We ran PBEsol (partly with r2SCAN force constants) + T-matrix and Boltzmann transport on K_Si in 3C-SiC (charge state +1, 2 unpaired electrons, free-carrier scattering neglected, defect concentration 1 × 10²⁰ cm⁻³) (remark: the same calculation in r2SCAN missed its lab check on dopants that give free carriers; leaves out scattering by the defect's spin or reorientation; may not be converged in the phonon mesh) and found that its lattice thermal conductivity at 300 K with defect scattering from the mass difference only is 416 W/m·K.